DFT results

LDA predicts that vanadium-site Fe in HfVS4 in P-3m1 (1 in 4) (remark: doubtful: it includes the strain energy of another functional's geometry) has an energy of substitution of 1.9 eV.
r2SCAN predicts that ScZnInO4 in R3m has an electron effective mass m* of 0.29 m0.
When bulk LiNbO3 (R3c) is measured, the smallest direct gap is 4.3 eV (single crystal, 298 K, direct transition). LDA predicts that ilmenite-type lithium metaniobate (0001) in R-3 (18.5 Å film) has a calculated min. direct gap of 3.977 eV.
PBE gives ordered WTaSe0.5S0.5Te3 in Pm (remark: doubtful: it relaxed to a cell whose proportions differ from the given one's by over 8%) a volume per atom of 28 A^3/atom.